With DD-RSH-CAM, we obtain for a substitutional vanadium impurity at the Al site in Al7 B1 N8 in No. 8 (ordered alloy, Wyckoff position 4b, coordinated by 4 N at an average distance of 1.90 Å) (remark: a charge may not be stable; this method missed its lab check on levels) a spectral width of the emission at room temperature (e⁻ capture, initial q = +1) of 0.73 eV.

Calculations on the point defect Y_Al in ordered Ga0.125Al0.875N in No. 8 (ordered alloy, Wyckoff position 2a, coordinated by 4 N at an average distance of 1.90 Å) with DD-RSH-CAM yield a spectral width of the emission at room temperature (e⁻ capture, initial q = +1) of 0.57 eV.